| Formula | Case | Functional | sum of the sphere-projected local magnetic moments on the MoS at 134.19 fs [μB] | sum of the sphere-projected local magnetic moments on the MoS at 167.7 fs [μB] | sum of the sphere-projected local magnetic moments on the MoS at 205.92 fs [μB] | sum of the sphere-projected local magnetic moments on the MoS at 244.14 fs [μB] |
|---|---|---|---|---|---|---|
| initially bare Mo(110), then modified (added S: 7.2 per nm²) | recoil ejection of MoS from the surface, kick along the outward normal to the group MoS as a whole with ligands that it shared with its neighbours, which has 10 Mo-Mo, 1 Mo-S and 3 S-Mo bonds to the surface and whose Mo lies 1.72 Å below the highest atom, 0.84 nm² cell at 0 K, one trajectory after a recoil of 11.58 eV | r²SCAN molecular dynamics | 2.77 | 3.21 | 2.92 | 3.28 |